At the r2SCAN level, the Nb₂IrSi₂ (100) surface (No. 127) (slab thickness = 9.2 Å) shows a surface energy of 2.43 J/m2.
According to PBEsol, V_{Ni}⁰ in ZrNiCuZn (No. 216) (32-atom simulation cell, with respect to the elemental phases) has a formation energy of 1.00 eV.
According to r2SCAN, a neutral Bi vacancy in Ca3Bi2Sb (P-31m) (36-atom cell) has a mean outward shift of the defect site's first shell of neighbours of 0.084 Å and a largest shift of a host atom of 0.155 Å.
At the PBEsol level, a (010)-oriented surface of Mg₂GeO₄ (magnesium orthogermanate) (No. 55) (slab thickness = 13.5 Å) shows a surface energy of 1.35 J/m2.
At the LDA level, Bi_{Mg} in MgTe (magnesium telluride) (No. 166) (site fraction 1/14) (remark: doubtful: it includes the strain energy of another functional's geometry) shows a substitution energy of 2.63 eV.
According to PBEsol, the IrCoGe₄ (101) surface (No. 123) (slab thickness = 10.0 Å) has a density of states within about 0.2 eV of the Fermi level of 0.672 states/eV per atom.
According to HSE06, Mg₃Ir₂Ag (No. 123) has a calculated band gap of 0.00 eV.
According to PBEsol, a neutral Mn interstitial in SrB2MnO6 (R-3) (40-atom cell, from the pure elements) has a formation energy of 2.74 eV.
At the MS-PBEl level, Fe5CoPd2Ni2 (P4/mmm) shows a density of states within about 0.4 eV of the Fermi level of 0.700 states/eV per atom, a spin polarisation near the Fermi level of -58.30 % and a largest spin moment on one atom of 3.076 μB.
At the r2SCAN+SOC level, Lu_{Ir} in IrGe₄ (No. 152) (site fraction 1/6) shows a density of states within about 0.4 eV of the Fermi level of 0.279 states/eV per atom.
At the HSE06 level, a (101)-oriented surface of NaAlH₄ (sodium alanate) (No. 88) (slab thickness = 4.5 Å) shows a calculated band gap of 5.97 eV.
At the r2SCAN level, Ag₆Cu (No. 166) shows a volume of 16.5 Å³/atom.
According to r2SCAN+D3(BJ)-ATM, Oᵢ⁰ in Rh₃Zn (No. 139) (simulation box of 32 atoms) has a density of states within about 0.4 eV of the Fermi level of 0.825 states/eV per atom.
According to MACE-MPA-0 (machine-learned potential), Ir₂CoNi (No. 119) has a formation energy of 0.02 eV/atom.
At the PBEsol level, Lu substituting for Mg in MgB4 (Pnma) (1 in 8) shows a substitution energy of -0.85 eV.
At the r2SCAN level, the PtPS (110) surface (No. 198) (slab thickness = 8.2 Å) shows a density of states within about 0.2 eV of the Fermi level of 0.241 states/eV per atom.
At the vdW-DF-cx level, V_{O}⁰ in K₂NiPbN₆O₁₂ (No. 202) (simulation box of 44 atoms) shows a net spin moment of the cell of 4 μB and a largest spin moment on one atom of 1.342 μB.
At the r2SCAN level, Ga substituting for Hg in RbNaHg2Br6 (R-3) (1 in 8) shows a net spin moment of the cell of 0.998 μB and a largest spin moment on one atom of 0.389 μB.
According to HSE06, Ag₄Al₃ (No. 71) has a density of states within about 0.4 eV of the Fermi level of 0.229 states/eV per atom.
According to r2SCAN, the AgInBi (001) surface (No. 71) (slab thickness = 17.6 Å) has a work function of 4.30 eV.
At the r2SCAN level, TaTi₃Nb₁₀Pd₂ (No. 47) shows a density of 8.829 g/cm³, a mean distance to the nearest neighbour of 2.817 Å, a lattice constant a of 6.413 Å, a lattice constant b of 6.541 Å, a lattice constant c of 6.575 Å and a mean distance from Ta to its 8 nearest neighbours of 2.818 Å.
According to LDA, RbIn₄I₅ (No. 87) (remark: without LO-TO splitting) has a highest zone-center phonon of 124 cm-1.
According to MACE-MPA-0 (machine-learned potential), Ir8Pt (I4/mmm) has an elastic constant C44 of 222.6 GPa, a Poisson's ratio (Hill average) of 0.291, a longitudinal speed of sound in a polycrystal of 5.525 km/s, a transverse speed of sound in a polycrystal of 2.998 km/s and an elastic Debye temperature of 408.9 K.
At the r2SCAN+rVV10 level, Au_{Cd} in BeCd₄Te₅ (No. 82) (site fraction 1/12) (remark: doubtful: it includes the strain energy of another functional's geometry) shows a substitution energy of 1.74 eV.